r2SCAN run on Ti occupying the Ru sublattice at the Σ9 (221)[1-10] symmetric tilt boundary of CsCl-structured RuAl, 3.75 solute atoms/nm² finished: closest Ti-Al approach = 2.61 Å, closest Ti-Ru approach = 2.64 Å, Ti solute Bader net charge = 1.25 e, increase in normal expansion over the pure, solute-free grain boundary = 0.10 Å